Task: estimate the DFT-PBE result for Rh2S3 (R-3c).
Answer: length of lattice vector a 6.006 Å, cell parameter along the c axis 15.88 Å, crystallographic density D$_x$ 6.063 g/cm3, average nearest-neighbor distance 2.361 Å and closest atom–atom distance 2.361 Å
When Rh2S3 (Pbcn) is measured, the density is 6.4 g/cm³ (298 K).

Q: What does DFT (LDA) give for GaN$_4$ScY$_2$ (R3m)?
A: The calculated width of the largest electronic gap close to E$_F$ is 0.466 eV and the calculated electronic gap between occupied and empty levels is 0.466 eV.

Task: estimate the PW91 result for ordered Hf$_{0.5}$Zr$_{0.5}$O$_2$(001) surface (P2$_1$) (10.5 Å thick) (remark: doubtful: it includes the strain energy of another functional's geometry).
Answer: surface energy 2.4 J m⁻²

Task: estimate the PET-MAD-S 1.6 (machine-learned potential) result for Al2CS (R3m).
Answer: atomic volume 15 Å^3/atom

Task: estimate the optB88-vdW result for a 2D form of Bi$_2$S$_3$Sb$_2$Te$_3$ (C2/m) (2 monolayers).
Answer: cleavage energy E$_{cl}$ 0.3 J m⁻²

Q: What does DFT-PBEsol give for ordered Si$_{0.5}$Ge$_{0.5}$(001) surface (C2/c) (8.3 Å thick hydrogen-passivated film)?
A: The E$_{vac}$ − E$_{VBM}$ is 5.0 eV.

Q: What does DFT-PBE give for Li$_2$NbO$_6$Ta(010) surface (Amm2) (9.8 Å thick)?
A: The calculated min. direct gap is 3.021 eV.

Q: What does DFT-PBE give for a neutral vacancy on the sulfur sublattice (next to 4 Mg and 2 Zn) in ordered Mg$_{0.6}$Zn$_{0.4}$S (I4/mmm) (50-atom supercell, referenced to the pure elements) (remark: doubtful: it includes the strain energy of another functional's geometry)?
A: The formation enthalpy is 3.1 eV.

Task: estimate the DFT-PBEsol result for a zinc-on-aluminum substitution (next to 3 As and 1 Sb) in ordered AlAs$_{0.5}$Sb$_{0.5}$ (R3m) (1 out of 16).
Answer: length of lattice vector a 4.160 Å, cell parameter along the c axis 41.30 Å, ⟨d$_{NN}$⟩ (dopant site, 4-fold coordination) 2.516 Å and change in average atomic volume -0.548 %

Q: What does PET-OMat-S (machine-learned potential) give for the (11-20) surface of GaAlAsBi (R3m) (10.5 Å film)?
A: The surface energy is 0.3 J m⁻².

Task: estimate the DFT-r2SCAN result for elemental silicon(111) surface (15.7 Å thick hydrogen-passivated film).
Answer: electron affinity 3.8 eV

Q: What does DFT-HSE06 give for neutral arsenic on the indium site in wurtzite indium monoarsenide (supercell of 36 atoms)?
A: The total spin moment per cell is 0.000 μ_B and the largest on-site spin moment is 0.000 μ_B.